{"formula": "H-terminated Si(100)-(2×1), one H per dimer atom, with 5.1 HF per nm² adsorbed", "case": "1.18 nm² cell", "xc": "rev-vdW-DF2//r2SCAN+rVV10", "remark": "a rebuilt layer, which a real surface needn't reach; r2SCAN+rVV10 missed its lab check on level shifts", "surface-modification-induced change in vacuum level relative to the electrostatic potential at the slab center [eV]": 0.73}
{"formula": "initially clean rutile GeO2(110) with 2.8 O atoms per nm² each replaced by 2 Cl atoms", "case": "1.07 nm² cell", "xc": "rev-vdW-DF2//r2SCAN+rVV10", "remark": "sensitive to the slab's thickness", "surface-modification-induced change in vacuum level relative to the electrostatic potential at the slab center [eV]": 0.00}
{"formula": "a rearranged form of amorphous SiO2 with free OH, after adsorbing 1.4 HCl per nm²", "case": "1.45 nm² cell", "xc": "r2SCAN+rVV10", "remark": "a rebuilt layer, which a real surface needn't reach; one patch of a glass that a learned potential made", "surface-modification-induced change in vacuum level relative to the electrostatic potential at the slab center [eV]": -0.05}
{"formula": "hydroxylated bixbyite Y2O3(111), with 3.1 bridging OH per nm², after replacing 0.5 OH per nm² by Br", "case": "1.94 nm² cell", "xc": "RPBE//r2SCAN+rVV10", "surface-modification-induced change in vacuum level relative to the electrostatic potential at the slab center [eV]": 0.39}
{"formula": "tetragonal SrTiO3(001), SrO-ended, hydroxylated and restructured, bearing OH bridged between two Sr as well as lattice OH, with 3.3 OH nm⁻² replaced by Cl", "case": "1.21 nm² cell", "xc": "rev-vdW-DF2//r2SCAN+rVV10", "surface-modification-induced change in vacuum level relative to the electrostatic potential at the slab center [eV]": 2.54}
{"formula": "rearranged hydroxylated (OH-terminated) hexagonal La2O3(0001) surface at an adsorbed HCl coverage of 3.3 nm⁻²", "case": "1.20 nm² cell", "xc": "RPBE//r2SCAN+rVV10", "remark": "a rebuilt layer, which a real surface needn't reach", "surface-modification-induced change in vacuum level relative to the electrostatic potential at the slab center [eV]": 1.58}
{"formula": "initially bare In0.5Ga0.5As(110), after adsorbing 8.2 Cl per nm²", "case": "1.46 nm² cell", "xc": "r2SCAN+rVV10", "remark": "a rebuilt layer, which a real surface needn't reach; the alloy is an ordered stand-in; this method missed its lab check on level shifts", "surface-modification-induced change in vacuum level relative to the electrostatic potential at the slab center [eV]": 1.15}
{"formula": "structurally rearranged OH-functionalized amorphous Al2O3 that has adsorbed 1.8 HF molecules per square nanometer", "case": "1.11 nm² cell", "xc": "HSE06//r2SCAN+rVV10", "remark": "a rebuilt layer, which a real surface needn't reach; one patch of a glass that a learned potential made", "surface-modification-induced change in vacuum level relative to the electrostatic potential at the slab center [eV]": 0.46}
{"formula": "surface obtained from hydroxylated MgO(111) (13.1 bridging OH per nm²) by 13.1 OH-to-Cl substitutions per nm²", "case": "0.92 nm² cell", "xc": "HSE06//r2SCAN+rVV10", "remark": "a rebuilt layer, which a real surface needn't reach", "surface-modification-induced change in vacuum level relative to the electrostatic potential at the slab center [eV]": 4.33}
{"formula": "initially bare monoclinic WO3(001), after replacing 2.8 O per nm² by 2 Br each", "case": "1.08 nm² cell", "xc": "HSE06//r2SCAN+rVV10", "surface-modification-induced change in vacuum level relative to the electrostatic potential at the slab center [eV]": 0.20}
{"formula": "HCl-loaded (4.1 per nm²) GaN(10-10) with one NH2 bound to each top Ga and one H bound to each top N", "case": "0.99 nm² cell", "xc": "r2SCAN+rVV10", "surface-modification-induced change in vacuum level relative to the electrostatic potential at the slab center [eV]": 2.46}
{"formula": "reorganized amorphous Si3N4 surface with NH2 and NH terminations after HF adsorption to a coverage of 3.4 nm⁻²", "case": "1.16 nm² cell", "xc": "rev-vdW-DF2//r2SCAN+rVV10", "remark": "a rebuilt layer, which a real surface needn't reach; one patch of a glass that a learned potential made; the starting surface has a lower form", "surface-modification-induced change in vacuum level relative to the electrostatic potential at the slab center [eV]": -0.16}
{"formula": "HCl-adsorbed Cu2O(111) (surface density 0.8 HCl nm⁻², no preadsorbed species)", "case": "1.24 nm² cell", "xc": "rev-vdW-DF2//r2SCAN+rVV10", "remark": "a rebuilt layer, which a real surface needn't reach; its electronic state is in doubt", "surface-modification-induced change in vacuum level relative to the electrostatic potential at the slab center [eV]": 0.04}
{"formula": "hydroxylated rutile SnO2(110), with 4.7 terminal OH and 4.7 bridging OH per nm², after replacing 0.8 OH per nm² by Br", "case": "1.29 nm² cell", "xc": "rev-vdW-DF2//r2SCAN+rVV10", "remark": "sensitive to the slab's thickness", "surface-modification-induced change in vacuum level relative to the electrostatic potential at the slab center [eV]": 0.16}
{"formula": "initially bare rutile TiO2(110), after replacing 0.9 O per nm² by S", "case": "1.15 nm² cell", "xc": "RPBE//r2SCAN+rVV10", "remark": "sensitive to the slab's thickness", "surface-modification-induced change in vacuum level relative to the electrostatic potential at the slab center [eV]": 0.14}
{"formula": "diamond(100)-(2×1), with one H on each dimer atom, after replacing 4.0 H per nm² by Br", "case": "1.01 nm² cell", "xc": "r2SCAN+rVV10", "remark": "this method missed its lab check on level shifts", "surface-modification-induced change in vacuum level relative to the electrostatic potential at the slab center [eV]": 1.51}